## YAlGeO5 (space group Pbam), F on the O site (next to 2 Ge), 1 in every 20 substituted
DFT (PBEsol) results
energy of substitution: 1.57 eV

## MgZr3O (space group Pm-3m), N on the O site, 1 in every 8 substituted
SOGGA results
energy of substitution: 1.22 eV

## CaMgP (space group I4/mmm), Zn on the Mg site, 1 in every 10 substituted
DFT (r2SCAN) results
energy of substitution: 0.46 eV

## MgTe (space group F-43m), Ge substituting for Te, 1 in 16
DFT (PBEsol) results
energy of substitution: 3.93 eV

## Cd2P3I (space group C2/c), Br on the I site, 1 in every 6 substituted
DFT (LDA) results
remark: doubtful: it includes the strain energy of another functional's geometry
energy of substitution: -0.34 eV

## GeBi2Te4 (space group R-3m), P on the Te site (3-fold site), 1 in every 16 substituted
r²SCAN+rVV10 results
energy of substitution: 1.24 eV

## ordered Zr0.25Ti0.75V2 (space group P3m1), Ta on the Ti site (next to 1 Ti, 12 V and 3 Zr), 1 in every 9 substituted
DFT (PBEsol) results
energy of substitution: -0.48 eV

## Ga4Al2P3Sb3 (space group Pm), Si on the Ga site (next to 1 P and 3 Sb), 1 in every 8 substituted
r²SCAN+D4+SOC results
remark: doubtful
energy of substitution: 1.21 eV

## karrooite (MgTi2O5), Zn on the Ti site, 1 in every 12 substituted
r²SCAN+rVV10 results
energy of substitution: 9.53 eV

## LaInOSe2 (space group Aem2), Y on the La site, 1 in every 8 substituted
hybrid DFT (HSE06) results
energy of substitution: 0.25 eV

## KAuCdSe2 (space group P-1), Sr on the K site, 1 in every 6 substituted
PET-OMat-S (machine-learned potential) results
energy of substitution: -0.79 eV

## TeSe2, P on the Se site in a sheet, 1 in every 24 substituted
DFT (PBEsol) results
energy of substitution: 0.88 eV

## HfRhAl (space group Pnma), Sn on the Al site, 1 in every 8 substituted
PET-MAD-S 1.6 (machine-learned potential) results
energy of substitution: 0.71 eV

## NaScAg2Cl6 (space group R3), Hg on the Ag site (site 2 of 2), 1 in every 8 substituted
MS1 results
remark: doubtful: it includes the strain energy of another functional's geometry
energy of substitution: 0.82 eV

## 2H-CuGaO2, Sn on the Ga site, 1 in every 8 substituted
DFT (PBEsol) results
energy of substitution: 2.42 eV

## AuCu2InSn4 (space group P-3m1), Ni on the Cu site, 1 in every 8 substituted
vdW-DF-cx results
remark: doubtful: it includes the strain energy of another functional's geometry
energy of substitution: -0.48 eV

## Ca2Rh3Zn (space group R-3m), Li on the Zn site, 1 in every 4 substituted
DFT (PBEsol) results
energy of substitution: 0.91 eV

## Y2CoNiO6 (space group R-3), Zn on the Ni site, 1 in every 4 substituted
hybrid DFT (HSE06) results
energy of substitution: 0.36 eV

## RaBiO2I (space group C2/c), F on the O site, 1 in every 12 substituted
hybrid DFT (HSE06) results
energy of substitution: -0.27 eV

## Ti2CSb (space group R-3m), B on the C site, 1 in every 7 substituted
MS1 results
remark: doubtful: it includes the strain energy of another functional's geometry
energy of substitution: 0.69 eV

## Pt5S2Se6Te2 (space group P1), Sb on the Te site (site 1 of 2), 1 in every 4 substituted
rVV10 results
energy of substitution: 0.02 eV

## Ge (space group P43212), Se at a substitutional site (site 1 of 2), 1 in every 48 substituted
hybrid DFT (HSE06) results
remark: doubtful: it includes the strain energy of another functional's geometry
energy of substitution: 1.12 eV

## Cu3SbS4 (space group Pmn21), I substituting for S (site 3 of 3), 1 in 16
DFT (PBEsol) results
energy of substitution: 0.39 eV

## Pd2AsTe (space group P21/c), Sn on the As site, 1 in every 8 substituted
hybrid DFT (HSE06) results
remark: doubtful: it includes the strain energy of another functional's geometry
energy of substitution: -0.53 eV

## SC16 GaAs, Mo on the Ga site, 1 in every 16 substituted
DFT (r2SCAN) results
energy of substitution: 2.14 eV

## WMo3P6As2 (space group Cm), O on the P site (site 2 of 6), 1 in every 18 substituted
hybrid DFT (HSE06) results
energy of substitution: 1.08 eV

## Ca2PtGe3 (space group P6/mmm), Ga substituting for Ge, 1 in 12
PET-OMat-S (machine-learned potential) results
energy of substitution: 0.12 eV

## Ta3MoS6Se2 (space group Imm2), Nb on the Ta site (next to 4 S and 2 Se), 1 in every 6 substituted
optB88-vdW results
remark: doubtful: it includes the strain energy of another functional's geometry
energy of substitution: -0.12 eV

## fergusonite YNbO4 (space group C2/c), Lu on the Y site, 1 in every 4 substituted
PET-OMat-S (machine-learned potential) results
energy of substitution: -0.05 eV

## Sr4PtAg (space group P4/mmm), Cd on the Ag site, 1 in every 4 substituted
hybrid DFT (HSE06) results
remark: doubtful: it includes the strain energy of another functional's geometry
energy of substitution: 0.24 eV

## Ag2Bi2O2SSe (space group P4mm), Cl substituting for S, 1 in 4
MACE-MPA-0+D3(BJ) (machine-learned potential) results
energy of substitution: -0.64 eV

## LaIrCoSi2 (space group I-4m2), Zn on the Co site, 1 in every 5 substituted
DFT (PBEsol) results
energy of substitution: 1.05 eV